{"formula": "Ag4CaBi2", "sg": "C2/m", "xc": "PBEsol", "average DOS within approximately ±0.2 eV of the Fermi level [states/eV per atom]": 0.187}
{"formula": "VNb2S3Se3", "sg": "P3m1", "xc": "r2SCAN-L", "average DOS within approximately ±0.2 eV of the Fermi level [states/eV per atom]": 0.624, "spin polarisation near the Fermi level [%]": 29.96, "maximum atom-resolved spin moment [μ_B]": 1.236}
{"formula": "CsCl-type scandium phosphide", "xc": "WC", "average DOS within approximately ±0.2 eV of the Fermi level [states/eV per atom]": 0.655}
{"formula": "Zr6AlGaP", "sg": "P-6", "xc": "WC", "average DOS within approximately ±0.2 eV of the Fermi level [states/eV per atom]": 1.008}